| Compound | Symmetry | Theory | Heat of formation [eV/atom] |
|---|---|---|---|
| MgZrSe<sub>3</sub> | No. 74 | r2SCAN meta-GGA | -1.50 |
| Na<sub>4</sub>CdOF<sub>4</sub> | No. 84 | r2SCAN meta-GGA | -2.60 |
| Cd<sub>3</sub>InCr<sub>8</sub>AsSe<sub>3</sub>S<sub>12</sub> | No. 1 | r2SCAN meta-GGA | -0.92 |
| LaFeGa<sub>5</sub>Ge | No. 99 | r2SCAN meta-GGA | -0.33 |
| V<sub>5</sub>O<sub>6</sub> | No. 70 | r2SCAN meta-GGA | -2.44 |
| Cu<sub>2</sub>NiWS<sub>6</sub> | No. 1 | r2SCAN+rVV10 | -0.42 |
| FeInIrS<sub>5</sub> | No. 10 | HSE06+D3 | -0.60 |
| Mn<sub>3</sub>InAl<sub>5</sub> | No. 129 | r2SCAN meta-GGA | -0.22 |
| Fe2Ga3Al5 | P21 | r2SCAN meta-GGA | -0.12 |
| NiSi<sub>2</sub>Sb | No. 166 | r2SCAN+rVV10 | -0.21 |
| V3Pd5Cu | Imm2 | r2SCAN meta-GGA | -0.27 |
| CoAlB | Pmmm | r2SCAN meta-GGA | -0.26 |
| BaCu<sub>3</sub>NbO<sub>5</sub> | No. 107 | r2SCAN meta-GGA | -1.69 |
| TiTaF<sub>7</sub> | No. 20 | r2SCAN+U+rVV10 | -3.42 |
| Rh<sub>2</sub>Se<sub>3</sub> | No. 148 | r2SCAN meta-GGA | -0.47 |
| MgB12H9 | P-3m1 | r2SCAN meta-GGA | -0.27 |